Calculated properties

MgPtZn [Amm2]; r2SCAN+SOC; formation energy -0.6 eV/atom
rhombohedral Cu₅Ge [No. 155]; HSE06; formation energy 0.0 eV/atom
orthorhombic TiCrRu₄Ir₂ [No. 65]; LDA (remark: doubtful: it includes the strain energy of another functional's geometry); formation energy -0.2 eV/atom
orthorhombic ordered GaP₀.₅Sb₀.₅ [No. 26]; PET-MAD-S 1.6 (machine-learned potential); formation energy -0.3 eV/atom
orthorhombic SrSnO₂ [No. 59]; BEEF-vdW; formation energy -2.1 eV/atom
monoclinic InGaSe₂Te [No. 8]; optPBE-vdW; formation energy -0.4 eV/atom
orthorhombic Ba₆ZrSe₅S₃ [No. 42]; MACE-MPA-0 (machine-learned potential); formation energy -1.9 eV/atom
orthorhombic TiMo₂Sn [No. 40]; PBEsol; formation energy -0.2 eV/atom
orthorhombic In₂Ga₂AlN₅ [No. 44]; PBEsol; formation energy -0.5 eV/atom
tetragonal ordered In₀.₈Al₀.₂N [No. 119]; LAK (remark: doubtful: it includes the strain energy of another functional's geometry); formation energy -0.4 eV/atom
cubic MgTiNiCu [No. 216]; LDA; formation energy -0.2 eV/atom
monoclinic Sc₂Sn₂O₇ [No. 12]; PBEsol; formation energy -2.4 eV/atom
trigonal MgCdZn₄S₆ [No. 156]; r2SCAN+D3(BJ); formation energy -1.1 eV/atom
hexagonal ordered Cd₀.₅Hg₀.₅O [No. 194]; PBEsol; formation energy -0.7 eV/atom
half-Heusler LiZnAs [No. 216]; PET-OMat-S (machine-learned potential); formation energy -0.5 eV/atom
Nb6Mo5W [Imm2]; HSE06; formation energy -0.1 eV/atom
monoclinic CaTlInCl₄ [No. 8]; PBEsol; formation energy -1.6 eV/atom
monoclinic Ca₆SSe₅ [No. 12]; r2SCAN; formation energy -2.3 eV/atom
monoclinic Zr₂TeSe₆ [No. 12]; rVV10; formation energy -0.8 eV/atom
trigonal Au₂AgSn₂ [No. 156]; PBEsol; formation energy -0.1 eV/atom
orthorhombic LaInZnSn [No. 47]; r2SCAN+SOC; formation energy -0.5 eV/atom
RbLi2F3 [I4/mmm]; RPA@r2SCAN; formation energy -3.1 eV/atom
monoclinic CoNi₂Si₃P₆ [No. 5]; LDA (remark: doubtful: it includes the strain energy of another functional's geometry); formation energy -0.3 eV/atom
hexagonal MoP; r2SCAN; formation energy -0.7 eV/atom